Simulation summary

According to r2SCAN meta-GGA, the (0001) face of SrBi2O6 in P63/mcm (top layer half a plane of Sr, then 3 O) has a tensile surface stress averaged over directions of -1.3 N/m.

According to r2SCAN meta-GGA, the (100) face of Mn3Ge5 in P-4n2 (top layer Ge (out of 3 Ge), then Ge, Ge, 2 Ge (out of 3 Ge), 6 Mn and 3 Ge) has a tensile surface stress averaged over directions of 0.3 N/m.

According to r2SCAN meta-GGA, the (100) face of Sc3As2 in Pnma (top layer Sc, then As and Sc) has a tensile surface stress averaged over directions of 0.6 N/m.

At the r2SCAN meta-GGA level, the (101) face of CaRh2Ge2 in I4/mmm (top layer half a plane of Ca, then Rh) shows a tensile surface stress averaged over directions of 0.5 N/m.

According to r²SCAN+rVV10, the (110) surface of Sr3Al2As4 in C2/c (ending in Sr over As) has a tensile surface stress averaged over directions of 0.4 N/m.

According to r2SCAN meta-GGA, the (100) face of ScGaO3 in C2/c (top layer Ga, then O) has a tensile surface stress averaged over directions of -2.9 N/m.

At the r2SCAN meta-GGA level, the (110) surface of BaCuSi in P213 (ending in half a plane of Ba over BaCuSi) shows a tensile surface stress averaged over directions of 0.6 N/m.

According to r2SCAN meta-GGA, the (101) surface of Ba2Pt2Ag in Immm (ending in half a plane of Ag over Ba) has a tensile surface stress averaged over directions of 1.4 N/m.

At the r2SCAN meta-GGA level, the (001) face of PuSn2 in I41/amd (top layer Sn, then Pu) shows a tensile surface stress averaged over directions of 0.2 N/m.

At the r2SCAN meta-GGA level, the (20-1) face of Ru2O5 in C2/c (top layer O (out of 5 O), then half a plane of Ru, 4 O (out of 5 O) and 2 Ru) shows a tensile surface stress averaged over directions of -1.2 N/m.

At the r²SCAN+rVV10 level, the (10-1) surface of C18H20Cu2I2N2O4S2 in P-1 (ending in OH (out of O2H) over O (out of O2H) and H) shows a tensile surface stress averaged over directions of -0.1 N/m.

According to r2SCAN meta-GGA, the (011) face of alpha-calcium tetrahydroborate in Fddd (top layer H, then B, 3 H and Ca) has a tensile surface stress averaged over directions of 0.0 N/m.